Ga5InP6 in #25 | rev-vdW-DF2 | calculated largest Eg near the Fermi energy 1.229 eV | calculated E_LUMO − E_HOMO 1.229 eV